Computed values

r2SCAN+rVV10 gives MoCl₅ on Ge(100)-(2×1) bearing an OH–H pair on every dimer in the same-side (non-alternating) arrangement along the row (associative (non-dissociative) adsorption at 0.78 nm⁻²) (remark: a bond of the surface opens) a shortest bond from adsorbate Mo to surface O of 1.81 angstrom, a shortest O-H···Cl hydrogen bond length, from surface H to acceptor Cl of 2.13 angstrom and a largest change in Mo-Cl bond length on adsorption of 0.321 angstrom.